DFT results

rutile TiO2, Mn replacing Ti (MnTi), charge -2, spin 5/2, about D2h symmetry, nucleus: Mn with 6 O at 2.07 to 2.11 Å, part of the defect and with the most spin / HSE / net spin on the atom (in its Voronoi cell) 4.510 electrons / net s spin on the atom (in its PAW sphere) 0.019 electrons / net p spin on the atom (in its PAW sphere) 0.022 electrons / net d spin on the atom (in its PAW sphere) 4.433 electrons
Si, complex formed by an Au substitutional and vanadium at an interstitial site, charge 0, spin 1, about C3v symmetry, nucleus: Au with 4 Si at 2.34 to 2.44 Å and 1 V at 2.58 Å, part of the defect, 2.58 Å from the atom with the most spin / PBEsol on HSE06 geometries / net spin on the atom (in its Voronoi cell) -0.035 electrons
C in Fd-3m, Cd on C's site, charge 0, spin 1, about C3v symmetry, nucleus: C with 4 C at 1.48 to 1.56 Å, 1.48 Å from the atom with the most spin, mean of 3 alike / r2SCAN on HSE06 geometries / net spin on the atom (in its Voronoi cell) -0.005 electrons
4H-SiC, P–Ti complex (PC–TiSi), 4H polytype, charge 0, spin 1/2, on the quasi-cubic site of C and the quasi-cubic site of Si, about Cs symmetry, nucleus: P with 3 Si at 2.15 to 2.16 Å and 1 Ti at 2.36 Å, part of the defect, 2.36 Å from the atom with the most spin / r2SCAN on HSE06 geometries (remark: not fully relaxed) / net spin on the atom (in its Voronoi cell) 0.026 electrons